When SrWN3 (No. 1) is calculated with DFT (r2SCAN), the cell volume per atom is 14.4 Å³ per atom. When BiGeTe3 (No. 148) is calculated with r²SCAN+D4, the cell volume per atom is 34.4 Å³ per atom. When Sc3InO (Pm-3m) is calculated with DFT (r2SCAN), the cell volume per atom is 17.4 Å³ per atom. When MnAl3 (No. 62) is calculated with DFT (r2SCAN), the cell volume per atom is 14.5 Å³ per atom.